Computed values

- CrGa2S4 [P-3m1], -1.5% biaxial strain parallel to (0001): r2SCAN+rVV10 lattice parameter along the a axis 3.611 angstrom, cell parameter along the c axis 12.26 angstrom, D_calc 3.833 g/cm^3, avg. NN distance rNN 2.289 angstrom, shortest bond length from Cr to its first coordination sphere 2.462 angstrom, d_max from Cr to its first coordination shell 2.462 angstrom [expt.: unstrained CrGa2S4 (spinel, Fd-3m): density 4.31 g/cm³ (X-ray density)]
- PtPd2 [Cmcm], under uniaxial strain of -4.5% in the [001] direction: r2SCAN meta-GGA lattice parameter along the a axis 4.020 angstrom, cell length b 12.05 angstrom, cell parameter along the c axis 3.712 angstrom, D_calc 15.07 g/cm^3, avg. NN distance rNN 2.722 angstrom, shortest bond length from Pt to its first coordination sphere 2.708 angstrom
- TiNbWAl [P4mm], P = 2.5 GPa: r2SCAN meta-GGA lattice parameter along the a axis 3.262 angstrom, cell parameter along the c axis 6.100 angstrom, D_calc 8.994 g/cm^3, avg. NN distance rNN 2.744 angstrom, shortest bond length from Al to its first coordination sphere 2.778 angstrom, d_max from Al to its first coordination shell 3.262 angstrom
- SiGeO4 [P1]: HSE06 hybrid DFT lattice parameter along the a axis 5.015 angstrom, cell length b 7.488 angstrom, cell parameter along the c axis 7.545 angstrom, D_calc 3.334 g/cm^3, avg. NN distance rNN 1.649 angstrom, shortest bond length from Ge to its first coordination sphere 1.726 angstrom
- Ta3CN2 [Amm2]: r2SCAN meta-GGA lattice parameter along the a axis 2.921 angstrom, cell length b 9.185 angstrom, cell parameter along the c axis 5.196 angstrom, D_calc 13.88 g/cm^3, avg. NN distance rNN 2.091 angstrom
- AlGaN2 [R3m], -1.6% biaxial strain in the (0001) plane: r2SCAN meta-GGA lattice parameter along the a axis 3.085 angstrom, cell parameter along the c axis 30.93 angstrom, D_calc 4.874 g/cm^3, avg. NN distance rNN 1.895 angstrom, shortest bond length from N to its first coordination sphere 1.879 angstrom, d_max from N to its first coordination shell 1.953 angstrom
- Ga2AlP2As [Cm]: r2SCAN meta-GGA lattice parameter along the a axis 12.96 angstrom, cell length b 3.912 angstrom, cell parameter along the c axis 5.524 angstrom, D_calc 3.974 g/cm^3, avg. NN distance rNN 2.377 angstrom, β (conventional cell) 115.2 deg
- Nb2CSe2 [C2/m]: r2SCAN+D3(BJ) lattice parameter along the a axis 5.753 angstrom, cell length b 3.320 angstrom, cell parameter along the c axis 9.267 angstrom, D_calc 6.825 g/cm^3, avg. NN distance rNN 2.391 angstrom, average distance d_avg from Nb to the 3 nearest atoms 2.241 angstrom
- WF5 [C2/c], +2.4% biaxial strain in the (001) plane: r2SCAN+rVV10 lattice parameter along the a axis 9.576 angstrom, cell length b 5.043 angstrom, cell parameter along the c axis 7.560 angstrom, D_calc 5.609 g/cm^3, avg. NN distance rNN 1.879 angstrom, shortest bond length from W to its first coordination sphere 1.858 angstrom
- Cs3RbAs4H4 [P1], P = 2 GPa: HSE06 hybrid DFT lattice parameter along the a axis 6.407 angstrom, cell length b 7.296 angstrom, cell parameter along the c axis 7.303 angstrom, D_calc 4.333 g/cm^3, avg. NN distance rNN 2.035 angstrom, shortest bond length from Cs to its first coordination sphere 3.011 angstrom
- CaLa2CSn [P4/mmm]: r2SCAN meta-GGA lattice parameter along the a axis 5.208 angstrom, cell parameter along the c axis 5.053 angstrom, D_calc 5.436 g/cm^3, avg. NN distance rNN 2.778 angstrom, average distance d_avg from Ca to the 2 nearest atoms 2.526 angstrom
- CsAlSeS [Ama2], under uniaxial strain of -0.5% in the [001] direction: r2SCAN meta-GGA lattice parameter along the a axis 5.953 angstrom, cell length b 12.82 angstrom, cell parameter along the c axis 7.635 angstrom, D_calc 3.088 g/cm^3, avg. NN distance rNN 2.629 angstrom, shortest bond length from Cs to its first coordination sphere 3.612 angstrom